Simulation summary

Ta3AlC2 in P63/mmc; r2SCAN; rms displacement along one axis at 0 K (Ta) 0.025 Å; rms displacement along one axis at 0 K (Al) 0.051 Å; rms displacement along one axis at 0 K (C) 0.048 Å
F6K2Pt in P-3m1, No. 164; r2SCAN; rms displacement along one axis at 0 K (K) 0.063 Å; rms displacement along one axis at 0 K (Pt) 0.034 Å; rms displacement along one axis at 0 K (F) 0.069 Å
Ba4InO8Ta in Cmmm, No. 65; r2SCAN; rms displacement along one axis at 0 K (Ba) 0.037 Å; rms displacement along one axis at 0 K (In) 0.031 Å; rms displacement along one axis at 0 K (Ta) 0.027 Å; rms displacement along one axis at 0 K (O) 0.063 Å
F6IrMg in R-3, No. 148; r2SCAN; rms displacement along one axis at 0 K (Mg) 0.052 Å; rms displacement along one axis at 0 K (Ir) 0.029 Å; rms displacement along one axis at 0 K (F) 0.063 Å
MgMnGa2O6 in R3; r²SCAN+U; rms displacement along one axis at 0 K (Mg) 0.048 Å; rms displacement along one axis at 0 K (Mn) 0.033 Å; rms displacement along one axis at 0 K (Ga) 0.036 Å; rms displacement along one axis at 0 K (O) 0.050 Å
Al2Fe3Si3 in P-1, No. 2; r2SCAN; rms displacement along one axis at 0 K (Fe) 0.035 Å; rms displacement along one axis at 0 K (Al) 0.049 Å; rms displacement along one axis at 0 K (Si) 0.045 Å
VFe4AlSi2 in R-3m; r2SCAN; rms displacement along one axis at 0 K (V) 0.036 Å; rms displacement along one axis at 0 K (Fe) 0.034 Å; rms displacement along one axis at 0 K (Al) 0.043 Å; rms displacement along one axis at 0 K (Si) 0.043 Å
half-Heusler AuHoSn; r2SCAN; rms displacement along one axis at 0 K (Ho) 0.033 Å; rms displacement along one axis at 0 K (Au) 0.033 Å; rms displacement along one axis at 0 K (Sn) 0.035 Å